DFT results

Calculations on CuGe3Ir4La2 (P-4m2) with r²SCAN yield a plasma frequency of 3.24 eV, an RMS Fermi velocity of 3.88 ×10⁵ m/s, a ρ0λ product of 19.6 ×10⁻¹⁶ Ω m², a min. plasma freq. of 1.99 eV, a highest plasma frequency ωp in any direction of 3.71 eV and a resistivity–mean free path product along the best axis of 15.4 ×10⁻¹⁶ Ω m².